HSE06 gives Pb3STeSe (space group C2/m) (remark: doubtful) a hole conductivity effective mass (directional harmonic mean) of 0.141 m₀.

HSE06 predicts that Zr2Cu3AgSi4 (space group C222) (remark: doubtful: it includes the strain energy of another functional's geometry) has a formation energy per atom of -0.40 eV atom⁻¹.

PBEsol gives Ag2BrI (space group P4/mmm) a formation energy per atom of -0.33 eV atom⁻¹.

optB88-vdW predicts that C2H7ClN4O5 (space group P21/c) (at 2 GPa) has a theoretical bandgap of 4.89 eV.